When LiAg₂Ge [Fm-3m] is calculated with r²SCAN + Boltzmann transport (remark: this method missed its lab check; the phonons aren't converged), the phonon-limited resistivity at 295 K is 13.3 μΩ cm, the phonon-limited resistivity at 373 K is 17.0 μΩ cm and the phonon-limited resistivity at 673 K is 30.9 μΩ cm. When LuRu [Pm-3m] is calculated with RPBE + Boltzmann transport (remark: the same calculation in r2SCAN missed its lab check), the phonon-limited resistivity at 295 K is 9.64 μΩ cm, the phonon-limited resistivity at 373 K is 12.0 μΩ cm and the phonon-limited resistivity at 673 K is 19.7 μΩ cm. When LuOs₂Si₂ [I4/mmm] is calculated with RPBE + Boltzmann transport (remark: the same calculation in r2SCAN missed its lab check), the phonon-limited resistivity at 295 K (along a) is 21.5 μΩ cm, the phonon-limited resistivity at 295 K (along c) is 17.6 μΩ cm and the phonon-limited resistivity at 295 K (averaged over directions) is 20.0 μΩ cm. We ran r²SCAN + Boltzmann transport with electron-phonon scattering on rock-salt YSb [Fm-3m] (remark: this method missed its lab check; without dispersion, so weakly bound layers or chains may lie too far apart) and found that its phonon-limited resistivity at 295 K is 25.4 μΩ cm and its electron mean free path at 295 K, as ρλ over the phonon-limited resistivity is 30.6 nm. When WC-type TaN is calculated with RPBE + Boltzmann transport with electron-phonon scattering (remark: the same calculation in r2SCAN missed its lab check), the phonon-limited resistivity at 295 K (along a) is 28.6 μΩ cm, the phonon-limited resistivity at 295 K (along c) is 43.3 μΩ cm, the phonon-limited resistivity at 295 K (from the conductivity's mean over directions) is 32.2 μΩ cm and the electron mean free path at 295 K, as ρλ over the phonon-limited resistivity is 64.5 nm. When delafossite CoPdO₂ [R-3m] is calculated with PBEsol + Boltzmann transport with electron-phonon scattering (remark: the same calculation in r2SCAN missed its lab check; may not be converged), the phonon-limited resistivity at 295 K (along a) is 2.97 μΩ cm, the phonon-limited resistivity at 295 K (along c) is 477 μΩ cm, the phonon-limited resistivity at 295 K (from the conductivity's mean over directions) is 4.44 μΩ cm and the electron mean free path at 295 K, as ρλ over the phonon-limited resistivity is 44.8 nm. When SrAg₅ [P6/mmm] is calculated with RPBE + Boltzmann transport (remark: the same calculation in r2SCAN missed its lab check), the phonon-limited resistivity at 295 K (along a) is 11.7 μΩ cm, the phonon-limited resistivity at 295 K (along c) is 4.90 μΩ cm and the phonon-limited resistivity at 295 K (averaged over directions) is 7.99 μΩ cm. When Zr3Al [Pm-3m] is calculated with RPBE + Boltzmann transport with electron-phonon scattering (remark: the same calculation in r2SCAN missed its lab check), the phonon-limited resistivity at 295 K is 34.8 μΩ cm and the electron mean free path at 295 K, as ρλ over the phonon-limited resistivity is 4.29 nm. When half-Heusler MgPtSb [F-43m] is calculated with RPBE + Boltzmann transport (remark: the same calculation in r2SCAN missed its lab check), the phonon-limited resistivity at 295 K is 15.2 μΩ cm, the phonon-limited resistivity at 373 K is 19.2 μΩ cm and the phonon-limited resistivity at 673 K is 33.7 μΩ cm. We ran PBEsol + Boltzmann transport with electron-phonon scattering on rock salt ScSb [Fm-3m] (remark: the same calculation in r2SCAN missed its lab check; without dispersion, so weakly bound layers or chains may lie too far apart) and found that its phonon-limited resistivity at 295 K is 14.9 μΩ cm and its electron mean free path at 295 K, as ρλ over the phonon-limited resistivity is 24.7 nm. We ran r²SCAN + Boltzmann transport with electron-phonon scattering on L12 Pt3Zn [Pm-3m] (remark: this method missed its lab check) and found that its phonon-limited resistivity at 295 K is 14.9 μΩ cm and its electron mean free path at 295 K, as ρλ over the phonon-limited resistivity is 4.49 nm. We ran r²SCAN + Boltzmann transport with electron-phonon scattering on L12 MgAg3 [Pm-3m] (remark: this method missed its lab check) and found that its phonon-limited resistivity at 295 K is 3.00 μΩ cm and its electron mean free path at 295 K, as ρλ over the phonon-limited resistivity is 28.6 nm. We ran PBEsol + Boltzmann transport on LiCu₂Si [Fm-3m] (remark: the same calculation in r2SCAN missed its lab check) and found that its phonon-limited resistivity at 295 K is 5.13 μΩ cm, its phonon-limited resistivity at 373 K is 6.70 μΩ cm and its phonon-limited resistivity at 673 K is 12.6 μΩ cm. When LiPdIn2 [Fm-3m] is calculated with RPBE + Boltzmann transport (remark: the same calculation in r2SCAN missed its lab check), the phonon-limited resistivity at 295 K is 10.5 μΩ cm, the phonon-limited resistivity at 373 K is 13.3 μΩ cm and the phonon-limited resistivity at 673 K is 24.4 μΩ cm. We ran PBEsol + Boltzmann transport on hexagonal ReB₂ (remark: the same calculation in r2SCAN missed its lab check) and found that its phonon-limited resistivity at 295 K (along a) is 11.7 μΩ cm, its phonon-limited resistivity at 295 K (along c) is 2.73 μΩ cm and its phonon-limited resistivity at 295 K (averaged over directions) is 5.59 μΩ cm. When rock salt LaSb is calculated with PBEsol + Boltzmann transport with electron-phonon scattering (remark: the same calculation in r2SCAN missed its lab check; without dispersion, so weakly bound layers or chains may lie too far apart), the phonon-limited resistivity at 295 K is 41.5 μΩ cm and the electron mean free path at 295 K, as ρλ over the phonon-limited resistivity is 22.9 nm.